First-principles data

CrV$_{4}$ (space group No. 166) was studied in r2SCAN-L, where its theoretical band gap equals 0.0 eV. Within rev-vdW-DF2, Pt substituting for Pd (12-fold site) in SrPd3Si (space group C2/m) (1 in 18) is found to have a density of states within about 0.4 eV of the Fermi level of 0.399 states/eV per atom. A neutral vacant Ga site ($\mathrm{Va_{Ga}}$) (site 3 of 4) in Al$_{2}$Ga$_{4}$BP$_{7}$ (space group No. 160) (simulation box of 56 atoms) was studied in DFT-LDA (remark: doubtful: the moment doesn't fit the electron count, so bands are partly filled on this k-mesh), where its net spin moment of the cell equals 1.132 μB and its largest spin moment on one atom equals 0.515 μB. Neutral antisite Zn on the Cd sublattice ($\mathrm{Zn_{Cd}}$) (next to 3 S and 1 Se) in ZnCd$_{5}$S$_{4}$Se$_{2}$ (space group No. 25) (24-atom cell, chemical potentials of the pure elements) was studied in DFT-LDA (remark: doubtful: it includes the strain energy of another functional's geometry), where its formation energy equals 0.0 eV. GaNi$_{2}$La$_{2}$ (space group No. 127) was studied in HSE06 hybrid DFT, where its density of states within about 0.4 eV of the Fermi level equals 0.536 states/eV per atom. Within DFT (PBEsol), a (001)-cut slab of SnZr$_{3}$ (roughly 10 Å in thickness, outermost Sn sites occupied by Pb) is found to have a density of states within about 0.2 eV of the Fermi level of 1.238 states/eV per atom. Within HSE06 hybrid DFT, Lu substituting for Y (next to 3 As and 3 Te) in Y8As3Te4Se (space group R-3m) (1 in 16) is found to have a density of states within about 0.4 eV of the Fermi level of 0.329 states/eV per atom. Within r2SCAN meta-GGA, Tl substituting for In (site 2 of 2) in Zr3In (space group P63/mmc) (1 in 8) is found to have a substitution energy of 0.6 eV. Within OFR2, Zr4P3S (space group R-3m) is found to have a density of states within about 0.4 eV of the Fermi level of 0.463 states/eV per atom. A neutral Sb-on-P antisite (site 2 of 3) in Ga6P3As2Sb (space group Pmm2) (24-atom cell) was studied in DD-PBE0, where its theoretical widest gap near the Fermi level equals 1.023 eV and its theoretical gap between filled and empty levels equals 1.023 eV. Pd substituting for Si (site 1 of 2) in SiO2 (space group C2/m) (1 in 12) was studied in PBEsol+SOC, where its net spin moment of the cell equals 1.985 μB, its largest spin moment on one atom equals 0.788 μB and its largest orbital moment on one atom, in size equals 0.011 μB. Within r2SCAN meta-GGA, ordered Mg$_{0.125}$Cd$_{0.75}$Zn$_{0.125}$Se (space group No. 111) is found to have a lattice constant a of 6.051 Å and a lattice constant c of 12.10 Å.